At the GGA-PBEsol level, a N_i center in AuAl in P2_1/m, no. 11 (cell_angle_beta 92) (remark: not checked against measurements; a lower pair with a displaced host atom isn't counted) shows an E_f − E_f,min for N sites, Au-rich limit bounded by zero native defect formation energy of 0.62 eV, an E_f − E_f,min for N sites, Al-rich limit bounded by zero native defect formation energy of 1.58 eV and a formation energy above that of the most favorable N site, for chemical potentials at the middle of their allowed range of 1.10 eV. According to r²SCAN, the N_i–V_Zr center in zirconium trialuminide in Pm-3m, no. 221 (remark: not checked against measurements) has an E_f − E_f,min for N sites, Al-rich limit bounded by zero native defect formation energy of 0.00 eV, an E_f − E_f,min for N sites, Zr-rich limit bounded by zero native defect formation energy of 1.13 eV and a formation energy above that of the most favorable N site, for chemical potentials at the middle of their allowed range of 0.31 eV.